a 5-atom Re cluster on Rh(111), lowest flat-lying form | PBEsol | r_min(Re-Re) within the cluster 2.43 angstrom | shortest bond length to surface Rh 2.46 angstrom | net Bader charge of the cluster 1.11 e | cluster-projected net spin moment, Hirshfeld scheme 0.0 Bohr magnetons | cluster–support adhesion energy, E_adh (gas-phase cluster fixed in the adsorbed geometry as reference, positive for binding) 18.52 eV
Re_3 cluster adsorbed on a freestanding MoS₂ monolayer with a top-side S vacancy concentration of 1/16, lowest-energy non-flat-lying structure | r²SCAN+rVV10 | r_min(Re-Re) within the cluster 2.21 angstrom | shortest bond length to surface S 2.38 angstrom | net Bader charge of the cluster 0.65 e | cluster-projected net spin moment, Hirshfeld scheme 1.2 Bohr magnetons | cluster–support adhesion energy, E_adh (gas-phase cluster fixed in the adsorbed geometry as reference, positive for binding) 7.34 eV